DFT-r2SCAN gives ZnP2N4(10-10) [R-3] a surface formation energy of 2.14 J/m^2.
r2SCAN+rVV10 predicts that Ag3TaTe4(1 1 1) [P-43m] (remark: may be polar) has a surface formation energy of 0.60 J/m^2.
DFT-PBEsol gives the (311) surface of Zr4Au2B [Fd-3m] a surface formation energy of 1.95 J/m^2.
DFT-r2SCAN predicts that Sc15Ru20In4Ga(3 1 0) [I4/m] has a surface formation energy of 1.94 J/m^2.
DFT-r2SCAN gives PdTi3O7(1 1 0) [P21/m] a surface formation energy of 0.55 J/m^2.
DFT-r2SCAN gives the (100) surface of YRe2AlC [Cmcm] a surface formation energy of 2.14 J/m^2.
DFT-r2SCAN gives CrN(11-22) [P-6m2] a surface formation energy of 1.65 J/m^2.
DFT-r2SCAN gives MnGeO4(0 1 1) [P21/c] a surface formation energy of 1.16 J/m^2.
DFT-r2SCAN predicts that HfTiN2(10-10) [P63/mmc] has a surface formation energy of 1.99 J/m^2.
DFT-r2SCAN gives Hf3SnO8(1 1 -1) [P2] a surface formation energy of 1.53 J/m^2.
DFT-r2SCAN gives the (100) surface of TiTa2O4N2 [P-1] a surface formation energy of 1.47 J/m^2.
DFT-r2SCAN predicts that the (0001) surface of LiCu2Si3P3S3 [P31m] (remark: may be polar) has a surface formation energy of 0.66 J/m^2.
r2SCAN+rVV10 predicts that the (211) surface of MgGa2Se4 [I-4] has a surface formation energy of 0.67 J/m^2.
DFT-r2SCAN predicts that Rb2K4O(0 0 1) [P21/m] (remark: perhaps lowered by a distortion) has a surface formation energy of 0.11 J/m^2.
DFT-r2SCAN gives the (102) surface of TlP [P212121] a surface formation energy of 0.16 J/m^2.
DFT-r2SCAN predicts that VFe3(1 0 0) [Fm-3m] has a surface formation energy of 2.84 J/m^2.
DFT-r2SCAN predicts that Nb6PtAl(3 1 2) [Pm-3] has a surface formation energy of 2.42 J/m^2.
DFT-r2SCAN predicts that Si3Te2O12(10-14) [R-3] has a surface formation energy of 1.36 J/m^2.
DFT-r2SCAN gives the (100) surface of FeSi3 [P21/m] (no spin) a surface formation energy of 1.58 J/m^2.
DFT-r2SCAN predicts that FeCoB(1 0 1) [Fmmm] has a surface formation energy of 2.64 J/m^2.
r2SCAN+rVV10 gives the (211) surface of HfTa2Sb [P42/mmc] a surface formation energy of 1.96 J/m^2.
DFT-r2SCAN gives Pt2GeP2S(1 0 0) [Pca21] a surface formation energy of 1.37 J/m^2.
DFT-r2SCAN predicts that the (010) surface of CaDyLuTa2WN6 [C2221] has a surface formation energy of 2.12 J/m^2.
DFT-r2SCAN gives KIrO2(10-14) [R-3m] a surface formation energy of 0.93 J/m^2.
DFT-r2SCAN gives AgHg3(10-11) [P-6m2] (remark: perhaps lowered by a distortion) a surface formation energy of 0.28 J/m^2.
DFT-r2SCAN predicts that ReRuB2(11-24) [P-6m2] has a surface formation energy of 3.16 J/m^2.
DFT-r2SCAN gives Zr3B2N2(10-12) [P-6m2] a surface formation energy of 2.36 J/m^2.
DFT-r2SCAN predicts that ε-Ni3N(11-22) (no spin) has a surface formation energy of 1.84 J/m^2.
DFT-r2SCAN predicts that the (111) surface of Rh2InP [Pmmn] has a surface formation energy of 1.30 J/m^2.
DFT-r2SCAN predicts that WMoTe4(0 0 1) [Cm] has a surface formation energy of 0.04 J/m^2.
DFT-r2SCAN gives ScBC(11-24) [P63/mmc] a surface formation energy of 1.98 J/m^2.
DFT-r2SCAN gives ZnBe2Se3(1 0 0) [Imm2] a surface formation energy of 0.51 J/m^2.